Formula & Case & Functional & Remark & Result \\
\hline
otherwise clean Si(001)-2×1 with its in-plane lattice constant strained by −3.0% & reaction GeH3* → GeH2* + H* (decomposition of an adsorbed fragment; the group's H moves to a surface Si atom that is two bonds from its site, and its Ge atom bonds to a surface Si atom that is bonded to its site) at the two atoms of one dimer (Si-GeH3 and Si-H), slab model with a 2.22 nm² lateral cell & HSE06-D3(BJ)//r²SCAN+rVV10 & r2SCAN+rVV10 missed its lab check on barriers; a bare dimer is flat rather than buckled in some state; a state with two lone dangling bonds may have a lower, spin-polarized form & activation energy barrier (E$_{a}$) 0.82 eV; E$_{a}$,rev 0.83 eV \\
a-SiO$_{2}$ with a surface OH coverage of 4.1 per nm² & reaction APTES → C9H22NO3Si* + H* (by N-H scission, opening one of the surface's Si-O bonds; APTES = (3-aminopropyl)triethoxysilane), 1.45 nm² of surface per supercell & ωB97M-V//r²SCAN+rVV10 & r2SCAN+rVV10 missed its lab check on barriers; a lower path may exist; one patch of a glass that a learned potential made; the slab has a lower form & E$_{TS}$ − E$_{IS}$, with the adsorbed state as initial state (IS) 1.27 eV; E$_{TS}$ relative to the separated reactants -0.50 eV \\